Simulation summary

WC gives Ge2 N4 Si1 [R3m] a volume per atom of 9.6 Å³/atom.

PBE predicts that ordered Si$_{0.5}$Ge$_{0.5}$O$_2$ [Cmmm] has a volume per atom of 8.9 Å³/atom.

PBEsol gives ordered CdS$_{0.5}$Te$_{0.5}$ [P4/mmm] a volume per atom of 23.7 Å³/atom.

LDA gives NiBN2 [P-6m2] a volume per atom of 10.6 Å³/atom.